Computed values

crystal & space group & method & remark & alloy formation enthalpy from the P4/mmm parent compounds ScMnRh2 and ScMnNi2 [meV atom⁻¹] \\
\hline
Sc2Mn2Ni3Rh & Fmmm & optB86b-vdW & doubtful: it includes the strain energy of another functional's geometry & -2.092 \\